r2SCAN run on CsMg3ZnPAs2 in Pmm2, -1.5% biaxial strain in the (010) plane, other dimensions held finished: lowest photon energy hν with α ≥ 10 μm⁻¹ = 2.768 eV, reflectance at 589 nm = 27.21 %, optical constant n at 589 nm = 3.175, optical extinction coefficient at a wavelength of 589 nm = 0.131, optical constant n at 193 nm = 1.223, optical extinction coefficient at a wavelength of 193 nm = 2.124
LDA run on CaSn2S3 in P-3m1, external pressure of 4.5 GPa finished: lowest photon energy hν with α ≥ 10 μm⁻¹ = 1.744 eV, reflectance at 589 nm = 42.45 %, optical constant n at 589 nm = 4.573, optical extinction coefficient at a wavelength of 589 nm = 0.853, optical constant n at 193 nm = 1.054, optical extinction coefficient at a wavelength of 193 nm = 1.959
PBEsol run on Sr2ZrSnO6 in P4/mmm finished: lowest photon energy hν with α ≥ 10 μm⁻¹ = 4.471 eV, reflectance at 589 nm = 13.88 %, optical constant n at 589 nm = 2.188, optical extinction coefficient at a wavelength of 589 nm = 0.000, optical constant n at 193 nm = 2.215, optical extinction coefficient at a wavelength of 193 nm = 1.372
TPSS run on Ti2SiGeO8 in I-4m2 finished: lowest photon energy hν with α ≥ 10 μm⁻¹ = 3.084 eV, reflectance at 589 nm = 20.73 %, optical constant n at 589 nm = 2.672, optical extinction coefficient at a wavelength of 589 nm = 0.000, optical constant n at 193 nm = 1.663, optical extinction coefficient at a wavelength of 193 nm = 1.438
TASK run on Ga5H9 in I4mm finished: lowest photon energy hν with α ≥ 10 μm⁻¹ = 3.840 eV, reflectance at 589 nm = 9.719 %, optical constant n at 589 nm = 1.906, optical extinction coefficient at a wavelength of 589 nm = 0.000, optical constant n at 193 nm = 1.773, optical extinction coefficient at a wavelength of 193 nm = 1.001
HSE12 run on CsNa2Au3Sb2 in R-3m finished: lowest photon energy hν with α ≥ 10 μm⁻¹ = 1.679 eV, reflectance at 589 nm = 43.40 %, optical constant n at 589 nm = 4.305, optical extinction coefficient at a wavelength of 589 nm = 1.510, optical constant n at 193 nm = 1.170, optical extinction coefficient at a wavelength of 193 nm = 1.437
LAK run on N in Immm, at 3 GPa finished: lowest photon energy hν with α ≥ 10 μm⁻¹ = 8.302 eV, reflectance at 589 nm = 4.167 %, optical constant n at 589 nm = 1.513, optical extinction coefficient at a wavelength of 589 nm = 0.000, optical constant n at 193 nm = 1.693, optical extinction coefficient at a wavelength of 193 nm = 0.000 [experiment: N2 (solid) at ambient pressure: refractive index 1.22 (4 K)]
mBJ run on Ba2CdSe2F2 in P-4m2 finished: lowest photon energy hν with α ≥ 10 μm⁻¹ = 3.970 eV, reflectance at 589 nm = 13.12 %, optical constant n at 589 nm = 2.136, optical extinction coefficient at a wavelength of 589 nm = 0.000, optical constant n at 193 nm = 1.839, optical extinction coefficient at a wavelength of 193 nm = 1.485
HSE06 run on RhBiSe in P213, external pressure of 1.5 GPa finished: lowest photon energy hν with α ≥ 10 μm⁻¹ = 1.432 eV, reflectance at 589 nm = 49.98 %, optical constant n at 589 nm = 4.620, optical extinction coefficient at a wavelength of 589 nm = 2.316, optical constant n at 193 nm = 1.239, optical extinction coefficient at a wavelength of 193 nm = 2.081
sX-LDA run on O in P42/mnm, at 6 GPa (remark: doubtful: the result may have an error that comes from the set-up or the analysis) finished: lowest photon energy hν with α ≥ 10 μm⁻¹ = 9.197 eV, reflectance at 589 nm = 3.194 %, optical constant n at 589 nm = 1.435, optical constant n at 193 nm = 1.521 [experiment: O2 (solid) at ambient pressure: refractive index 1.25 (4 K)]
PBEsol run on SrBi2HfO6 in R3 finished: lowest photon energy hν with α ≥ 10 μm⁻¹ = 3.178 eV, reflectance at 589 nm = 20.30 %, optical constant n at 589 nm = 2.640, optical extinction coefficient at a wavelength of 589 nm = 0.000, optical constant n at 193 nm = 1.861, optical extinction coefficient at a wavelength of 193 nm = 1.703
r2SCAN+rVV10 run on HfSn4S4Se6 in P3m1, under biaxial strain of +2% in the (0001) plane finished: lowest photon energy hν with α ≥ 10 μm⁻¹ = 2.026 eV, reflectance at 589 nm = 32.72 %, optical constant n at 589 nm = 3.576, optical extinction coefficient at a wavelength of 589 nm = 0.565, optical constant n at 193 nm = 2.062, optical extinction coefficient at a wavelength of 193 nm = 2.595